Calculated properties

reduced-density amorphous InGaZnO4 (ρ = 5.24 g cm⁻³), Zn atom (neighbours O at 1.97, 1.99 and 1.99 Å; nearest metal Ga at 2.89 Å; 1.75 Å from the defect) at an O vacancy with one H 2.5 Å away (charge 0; as H on metal; the missing O was bonded to 1 Ga and 2 Zn; the metals nearest to the vacant site are Ga at 1.7 Å, Zn at 1.8 Å, Zn at 2.2 Å, Ga at 3.5 Å and Zn at 3.6 Å) by LAK on r²SCAN geometries (remark: a learned potential made the glass; this form is never the stable one in HSE06) → net s spin on the atom (in its PAW sphere) 0.064 electrons, net p spin on the atom (in its PAW sphere) 0.053 electrons, net d spin on the atom (in its PAW sphere) 0.002 electrons
monoclinic HfO2 in P21/c, Si on Hf's site next to Sn on Hf's site, charge -1, spin 1/2, about C1 symmetry, nucleus: Si with 4 O at 1.65 to 1.72 Å, part of the defect, 3.92 Å from the atom with the most spin by PBEsol on HSE06 geometries (remark: this charge is never the stable one; the isotropic part lacks core polarization) → isotropic ²⁹Si hyperfine coupling a -26.9 MHz, axial ²⁹Si hyperfine coupling b (A∥ = a + 2b) -1.05 MHz
wurtzite AlN in P63mc, B on Al's site next to interstitial N, charge -1, Cs symmetry, local vibrational mode: the highest of 3, shared by the defect's N and B by HSE06 at r²SCAN's lattice → harmonic wavenumber 1235 cm-1
Al-doped ZnSe (F-43m, 6.9×10²⁰ cm⁻³, 3.12% of Zn sites substituted), periodic charge-neutral doping, pristine r2SCAN lattice constants, SOC not included by LAK on r²SCAN geometries (remark: the same calculation in HSE06 missed its lab check) → theoretical change in the band gap (undoped host with as many electrons in jellium) -0.006 eV
Cu interstitial near the SiO2/Si(001) interface (model 2), 2.7 Å into the Si from interface 1, bonded to 1 O + 6 Si at charge +1, bonded to 1 O + 1 Si at charge -1 by DFT-r2SCAN (remark: one site in one model; a metastable level in HSE06; includes a wider rearrangement of the stack; its depth differs with its charge) → transition level above valence band of Si (0/-1) 0.50 eV
bare Mo(110) surface, band of the Ga-C stretch of CH3 bonded to Ga and Mo (one mode per cell) at the reacting site after the step GaMe3 → GaMe2* + Me*, supercell cross-section 1.1 nm² by rev-vdW-DF2 (remark: the product may have lower forms) → mean length of the stretching bonds 2.071 Å
h-BN, complex formed by a Si-on-B substitution and a Si-on-B substitution, at the measured lattice, charge +1, spin 1/2, about C1 symmetry, nucleus: N with 3 B at 1.45 Å, 3.07 Å from the atom with the most spin by r²SCAN on HSE06 geometries → quadrupole coupling eQVzz/h of ¹⁴N 0.01 MHz, net spin on the atom (in its Voronoi cell) 0.070 electrons
MgF2(110), reaction Mg(NMe3)* + 2 F* → Mg vacancy + MgF2(NMe3)(g) at a top Mg atom (originally bonded to 5 F), 1.58 nm² cell by HSE06-D3(BJ)//r²SCAN+rVV10 (remark: not checked against measurements) → desorption energy of the etch product 5.99 eV
Zn2SnO4 (P4122):Mo_Zn 6.25%, 1.5×10²¹ cm⁻³, charge-neutral periodic doping, site bonded to 6 oxygen atoms, cell fixed to the undoped r2SCAN lattice, no spin-orbit interaction by TASK on r²SCAN geometries (remark: not checked against measurements) → mean energy of the majority-spin Mo d level in the conduction band (above the valence band edge) 6.00 eV, bottom of the majority-spin Mo d level in the conduction band (above the valence band edge) 5.67 eV, top of the majority-spin Mo d level in the conduction band (above the valence band edge) 6.51 eV, filling of the majority-spin Mo d level in the conduction band 0.0 %, share on Mo of the majority-spin Mo d level in the conduction band 40 %
Si-Si scission by F⁻(aq) (Si model cluster: Si(SiH3)F2-SiH3), microsolvated with 1 extra H2O, 1 mol·L⁻¹ etchant, associative (via adduct) by DLPNO-CCSD(T)/CBS//B3LYP-D4 plus ωB97M-V/SMD solvation (remark: this method missed its lab check; with so few waters the separated reactants lie too high, so the etchant seems too reactive) → Gibbs energy of the reactant complex relative to the separated reactants (25 °C) 28.5 kJ/mol, Gibbs energy of the first intermediate relative to the separated reactants (adduct, 25 °C) -51.3 kJ/mol, Gibbs energy of the second intermediate relative to the separated reactants (with the bond broken and a new group on the center, 25 °C) 7.0 kJ/mol, Gibbs energy of the product complex relative to the separated reactants (25 °C) -161.8 kJ/mol
Mn at the (114)[1-10] Σ9 STGB of fcc Rh, GB solute coverage = 0.82 atoms nm⁻² by RPBE (remark: the same calculation in r2SCAN missed its lab check) → segregation energy from its most stable site in bulk Rh (negative if bound) (most stable site) -0.20 eV
amorphous Ga-Zn oxide (Ga:Zn = 1:5), O atom (bonded to 1 Ga and 2 Zn; 3.18 Å from the defect) at an O vacancy holding two H (charge +2; as one H on metal and a hydroxyl; the missing O was bonded to 4 Zn; nearest metals Zn at 1.9 Å, Zn at 1.9 Å, Zn at 2.3 Å, Zn at 2.9 Å and Zn at 3.1 Å) by LAK on r²SCAN geometries (remark: such values missed their lab check; a learned potential made the glass) → quadrupole coupling C_Q of ¹⁷O 4.23 MHz
wurtzite AlN alloyed with In and La at 16.7% and 16.7% of the cation sites, respectively, unstressed, disorder represented by a single Al32In8La8N48 quasirandom cell by DFT-HSE06 → static permittivity perpendicular to c (at fixed strain) 11.54, static permittivity along c (at fixed strain) 13.40
In-Ga-Zn oxide (amorphous, 1:2:1 metal atomic ratio), O atom (bonded to 2 In and 1 Zn; 3.32 Å from the defect) at an O vacancy holding one H (charge +1; as H on metal; the missing O was bonded to 2 In and 1 Ga; nearest metals Ga at 1.9 Å, In at 2.3 Å, In at 2.3 Å, Zn at 3.0 Å and In at 3.7 Å) by DFT-r2SCAN (remark: such values missed their lab check; a learned potential made the glass) → quadrupole coupling C_Q of ¹⁷O -4.87 MHz, field-gradient asymmetry η 0.46
bare β-Si3N4(0001), C atom (in C6H14NSi; bonded to 2 H and C, and to Si of the surface; C-C 1.58 Å, C-surface Si 1.88 Å) of reacted SiH3(NiPr2) (split into C6H14NSi (on N and Si), H (on Si) and 2 × H (on N)), coverage 0.67 per nm² by HSE06 ΔSCF on r²SCAN+rVV10 geometries (remark: its lab check passed, but had no case like this; the surface is metastable, as it has a lower form; other products may be lower) → core-level C 1s binding energy (from the vacuum level of the adsorbate-free surface, calibrated to one measured line) 289.72 eV
amorphous Ga-Zn oxide (Ga:Zn = 1:1), Zn atom (neighbours O at 1.93, 1.95 and 1.99 Å; nearest metal Zn at 2.89 Å; 1.74 Å from the defect) at an O vacancy with one H 3.2 Å away (charge 0; as H on metal; the missing O was bonded to 2 Ga and 1 Zn; the metals nearest to the vacant site are Ga at 1.6 Å, Zn at 1.7 Å, Zn at 2.6 Å, Ga at 3.1 Å and Ga at 3.2 Å) by LAK on r²SCAN geometries (remark: a learned potential made the glass; this form is never the stable one in HSE06) → net s spin on the atom (in its PAW sphere) 0.025 electrons, net p spin on the atom (in its PAW sphere) 0.040 electrons, net d spin on the atom (in its PAW sphere) 0.016 electrons
zinc blende GaN co-doped with 4.17% Li and 8.33% Ti on the cation sites, unstressed, disorder represented by a single Ga42Ti4Li2N48 quasirandom cell by HSE06 on r²SCAN+rVV10 geometries (remark: not checked against measurements) → energy relative to the wurtzite phase 49.5 meV per formula unit
HF2⁻-mediated Al–O bond scission in the Al2O3 model cluster AlCl2(H2O)-OAl(OH)2(H2O) in water, 3 additional explicit waters, etchant concentration 1 mol/L, via initial coordination of the entering group to the metal by B3LYP-D4/C-PCM (remark: this method missed its lab check; the metal has fewer neighbors than in many solids, so may react far more easily than its film; the metal may hold too few waters; ωB97M-V's barriers on metals are below measured ones; forms with a further bridge, which can be much lower, were left out) → Gibbs energy rise at 25 °C (between the two points that set ωB97M-V's barrier) 21.0 kJ/mol
Al3Ni in Pnma, cementite-type, c < a < b, (110) plane sheared toward [001], other stresses relaxed by DFT-r2SCAN (remark: this method missed its lab check) → ratio of the ideal strength to the shear modulus 0.098
added Co atom in a-GeS2, defect charge 0, ensemble average over cells by DFT-r2SCAN (remark: a learned potential made the glass; the guest binds to a flaw of the glass in some cells) → Bader charge of Co (at the start of migration) 0.78 e, net spin moment (at the start of migration) 2 μB, distance from Co to its nearest atom (at the start of migration) 2.24 Å, strain energy of the glass (at the start of migration) 1.48 eV
amorphous In-Ga-Zn oxide (In:Ga:Zn = 5:1:6), H atom (neighbours Zn at 1.64 Å (which has 3 O), Zn at 1.74 Å (3 O); nearest O at 2.65 and 2.88 Å) at an O vacancy holding one H (charge +1; as H on metal; the missing O was bonded to 1 In and 2 Zn; nearest metals Zn at 1.9 Å, Zn at 2.0 Å, In at 2.3 Å, Zn at 2.8 Å and Zn at 3.1 Å) by DFT-r2SCAN (remark: such values missed their lab check, which had only other elements; a learned potential made the glass; includes a lasting rearrangement of the glass) → quadrupole coupling C_Q of ²H 0.072 MHz, field-gradient asymmetry η 0.25
bilayer of ZrSSe (S-Zr-Se from the bottom) on ZrSSe (Se-Zr-S from the bottom) in AcB AcB stacking, atomic planes listed from the bottom, A/B/C for anions and a/b/c for cations by rev-vdW-DF2 with spin-orbit coupling (remark: not checked against measurements) → valence band maximum relative to the vacuum above (at Γ) -5.872 eV, share of the valence band maximum on layer 1 from the bottom 50 %, share of the valence band maximum on layer 2 from the bottom 50 %, conduction band minimum relative to the vacuum above (at M) -5.429 eV, share of the conduction band minimum on layer 1 from the bottom 50 %, share of the conduction band minimum on layer 2 from the bottom 50 %
wurtzite GaN, Mn-on-Ga substitution, charge +1, spin 3/2, about Cs symmetry, nucleus: Ga with 4 N at 1.93 to 2.00 Å, 3.2 Å from the atom with the most spin, mean of 2 alike by DFT-HSE06 → quadrupole coupling eQVzz/h of ⁶⁹Ga 16.5 MHz, field-gradient asymmetry η 0.42, net spin on the atom (in its Voronoi cell) 0.009 electrons, net s spin on the atom (in its PAW sphere) 0.004 electrons, net p spin on the atom (in its PAW sphere) 0.007 electrons
IrSi in Pnma, chromium impurity atoms dissolved, rich limits from the elemental reference phases or the onset of spontaneous vacancy formation, neglecting secondary compound phases by PBEsol on r²SCAN geometries (remark: the same calculation in r2SCAN missed its lab check) → equilibrium activation energy of diffusion by Ir vacancies, from its most stable site (Ir-rich) 4.82 eV, equilibrium activation energy of diffusion by Ir vacancies, from its most stable site (Si-rich) 3.37 eV
Si0.5Ge0.5(100)-(2×1), with one H on each dimer atom, reaction Si-H* + InMe3 → Si-InMe2* + CH4 (ligand exchange on a hydrogen-ended surface), 1.22 nm² cell by transition-state theory on HSE06-D3(BJ)//r²SCAN+rVV10 (remark: not checked against measurements; one random arrangement of the alloy) → log10 of the rate of crossing the barrier in s⁻¹ (from the gas at 1 Torr, per free site, 100 °C) -6.5, log10 of the rate of crossing the barrier in s⁻¹ (from the gas at 1 Torr, per free site, 200 °C) -5.1, log10 of the rate of crossing the barrier in s⁻¹ (from the gas at 1 Torr, per free site, 300 °C) -4.2, log10 of the rate of crossing the barrier in s⁻¹ (from the gas at 1 Torr, per free site, 400 °C) -3.6, log10 of the rate constant of crossing the barrier in s⁻¹ (from the adsorbed state, 100 °C) -1.8, log10 of the rate constant of crossing the barrier in s⁻¹ (from the adsorbed state, 200 °C) 1.2
the reaction WF6* + Al* → WF5* + AlF* on W(110) by harmonic transition-state theory on RPBE//rev-vdW-DF2 (remark: the saddle is only one stage's, and another may be higher; DFT didn't follow the whole path) → log10 of the backward rate constant in s⁻¹ (300 °C, per site at unit coverages) -10.3
HfSi2 in Cmcm, freestanding 2.43 nm thick membrane with (010) surface orientation, made, 16 atomic planes, Si termination top and bottom, bulk-truncated d_12(Si–Hf) = 2.10 Å, 300 K, I ∥ [100] by PBEsol on rescaled r²SCAN geometries (remark: not checked against measurements) → ballistic conductance per width 13.1 G₀/nm, ballistic conductance per cross-sectional area 0.420 ×10¹⁵ S/m², ratio to the bulk's ballistic conductance per area 1.12, ratio to the bulk's conductivity (at the same constant relaxation time) 0.958
amorphous Ga-Zn-O with Ga:Zn = 1:2, random O atom, without defects by LAK with a full core hole on r²SCAN geometries (remark: such values missed their lab check; a learned potential made the glass) → onset of the O K-edge absorption (where the cross-section reaches 0.25 Mb, with 1 eV broadening, calibrated to ZnO's measured peak, mean over the 11 sites where it's bonded to 1 Ga and 2 Zn) 532.12 eV, onset of the O K-edge absorption (where the cross-section reaches 0.25 Mb, with 1 eV broadening, calibrated to ZnO's measured peak, mean over the 18 sites where it's bonded to 1 Ga and 3 Zn) 532.40 eV, onset of the O K-edge absorption (where the cross-section reaches 0.25 Mb, with 1 eV broadening, calibrated to ZnO's measured peak, mean over the 6 sites where it's bonded to 4 Zn) 532.02 eV, centroid of the O K-edge absorption (over 528 to 548 eV, with 1 eV broadening, calibrated to ZnO's measured peak, mean over 56 sites) 538.61 eV, centroid of the O K-edge absorption (over 528 to 548 eV, with 1 eV broadening, calibrated to ZnO's measured peak, lowest of 56 sites) 538.19 eV, centroid of the O K-edge absorption (over 528 to 548 eV, with 1 eV broadening, calibrated to ZnO's measured peak, highest of 56 sites) 539.05 eV
the aqueous cleavage of the Ge-H bond of GeH2(SiH3)-H (a cluster model of SiGe) by F⁻, 3 further explicit waters, etchant at 1 mol/L, direct path with no adduct by ωB97M-V/SMD//B3LYP-D4 (remark: this method missed its lab check; ωB97M-V's barriers for Ge and SiGe are far above those from measured etch rates) → continuum solvation part of the Gibbs energy barrier at 25 °C 51.6 kJ/mol, zero-point part of the Gibbs energy barrier at 25 °C -3.6 kJ/mol, thermal enthalpy part of the Gibbs energy barrier at 25 °C -0.2 kJ/mol, entropic (-TΔS) part of the Gibbs energy barrier at 25 °C 49.1 kJ/mol
unpassivated Si(100) with a p(2×2) buckled-dimer reconstruction, reaction AlMe2* → AlMe* + Me* (further dissociation; following AlMe3 → AlMe2* + Me*; the grafted Al is bonded to two Si of the surface), slab area 1.18 nm² per cell by r²SCAN+rVV10 → change in the cell's outward dipole (at the transition state, from the surface before the step) 0.46 e Å, Hirshfeld charge of the reacting Al atom (at the transition state) 0.46 e, Hirshfeld charge of the reacting C atom (at the transition state) -0.21 e, change in the cell's outward dipole (with the products adsorbed, from the surface before the step) 0.32 e Å
AlTa2C in P63/mmc, vacancy-mediated Re diffusion, on the Al sublattice, in a pair with one Al vacancy by DFT-r2SCAN → magnetic moment of Re (in the lowest state) 0 μB, relaxation volume (in the lowest state) -0.3 Å³, shortest Re-Ta distance (in the lowest state) 2.79 Å, shortest Re-Al distance (in the lowest state) 2.92 Å
Zr in P63/mmc, palladium impurity atoms dissolved by optB86b-vdW on r²SCAN geometries (remark: the same calculation in r2SCAN missed its lab check) → equilibrium activation energy of diffusion as an interstitial, from its most stable site 1.67 eV